DFT results

TiGe₂TaO₆ (Fm3̄m, no. 225)
functional: LDA (VWN)
electronic DOS in a window of about ±0.2 eV centered on the Fermi energy: 0.432 states/eV per atom

ThSn3 (Pm-3m), on the lattice of ThRh3
functional: r2SCAN+SOC
remark: doubtful
electronic DOS in a window of about ±0.2 eV centered on the Fermi energy: 0.575 states/eV per atom
mean Fermi velocity ⟨vF⟩: 6.356 10⁵ m/s

BeHg₂Zn₂O₅ (C2/m, no. 12)
functional: AM05
electronic DOS in a window of about ±0.2 eV centered on the Fermi energy: 0.092 states/eV per atom

Hf₃Nb₃C₄ (P3m1, no. 156)
functional: MS2
electronic DOS in a window of about ±0.2 eV centered on the Fermi energy: 0.463 states/eV per atom